Simulation summary

shorted capacitor of monoclinic (P21/c) ZrO2 (001) between Ta-ended TaN(111) electrodes, 8 cation planes thick, clamped to the polar phase's lattice, twofold axis a along the polar phase's long axis, rock-salt TaN strained to fit the film, abrupt single-domain model, planes counted from an interface, mean of both sides by r²SCAN+rVV10 (remark: not checked against measurements) => average cation charge from Bader analysis in cation layer 1 2.19 e, average cation charge from Bader analysis in cation layer 2 2.66 e, average cation charge from Bader analysis in cation layer 3 2.67 e, average cation charge from Bader analysis in cation layer 4 2.67 e
gas-phase dissociative ionization e⁻ + La(NH2)(NEtMe)2 → La(NEtMe)2 + NH2⁺ + 2 e⁻ by PBE0-D3(BJ)//ωB97X-D3(BJ) (remark: not checked against measurements) => 0 K thermochemical threshold energy 14.98 eV
W(Al) Σ3 (111)/[1-10] symmetric tilt grain boundary, bcc W host with Al at the boundary, W substitutional site, 2.0 Å off the boundary plane, 1 solute/0.70 nm² by r2SCAN (remark: this method missed its lab check) => E_seg vs. substitutional solute in bulk W (E_seg < 0: segregation favored) -0.27 eV
γ-indium(II) selenide [R3m, rhombohedral], interstitial Au (Au_{i}) by HSE06 + a hydrogenic model with r²SCAN's band mass (remark: a lower state may be missing; spin-orbit coupling matters here, and is left out; less sure for a partly filled d or f shell; this method missed its lab check) => trap level E_t − E_v (0/+) 1.13 eV, trap depth E_c − E_t (0/+) 0.02 eV
the intermediate in the aqueous cleavage of the Si-O bond of Si(OSiH3)3-OH (a cluster model of SiO2) by water (helped by NH4⁺), 3 further explicit waters, etchant at 1 mol/L, associative path; at this point: adduct by B3LYP-D4/C-PCM => Si-O bond distance (bond to the leaving group) 1.692 Å
reaction in water of the HF2⁻ anion with the silicon nitride model compound Si(NHSiH3)F2-NHSiH3 to break the Si–N bond, microsolvated by 3 extra waters, 1 mol/L etchant, associative route by r²SCAN-D4/SMD//B3LYP-D4 (remark: this method missed its lab check; ωB97M-V's Si-N barriers are far below those from measured etch rates) => maximum Gibbs energy rise from the reactants or any minimum to a later transition state at 25 °C 29.2 kJ/mol, common logarithm of the transition-state theory (TST) rate per bond per second in 1 molar etchant at 25 °C 7.7
elemental silicon (Si), Ge-Si pair (Ge_{Si}–Si_{i}), total magnetic moment 0 μB for q = +2 and 1 μB for q = +1 by HISS (remark: one charge is never the lowest (negative U); such values missed their lab check) => E_rel (q = +2, from the q = +1 geometry) 0.44 eV, Huang–Rhys factor in charge state +2, starting from the geometry of charge state +1 23, effective mode energy in charge state +2, one-dimensional +2/+1 configuration coordinate 19 meV, E_rel (q = +1, from the q = +2 geometry) 0.26 eV, Huang–Rhys factor in charge state +1, starting from the geometry of charge state +2 13, effective mode energy in charge state +1, one-dimensional +2/+1 configuration coordinate 20 meV
cristobalite-like germanium(IV) selenide [I-42d, tetragonal], interstitial N (N_{i}) by DD-RSH-CAM (remark: a lower state may be missing; this method missed its lab check) => trap level E_t − E_v (0/+) 1.07 eV, trap depth E_c − E_t (0/+) 1.78 eV, trap level E_t − E_v (−/0) 1.65 eV, trap depth E_c − E_t (−/0) 1.20 eV